{"formula": "C3GeSi4", "sg": "P-43m, #215", "xc": "DFT-LDA", "lowest zone-center optical phonon frequency (negative if imaginary) [cm⁻¹]": 202.0}
{"formula": "Ag", "sg": "Fm-3m", "xc": "r²SCAN", "elastic stiffness c44 [GPa]": 45.14, "measured": "C44 = 46.1 GPa (A1, single crystal, 298 K, adiabatic)"}